DFT results

PBEsol run on Ti3Ni2Cu2Al (Pmm2) finished: formation energy from the elements = -0.28 eV per atom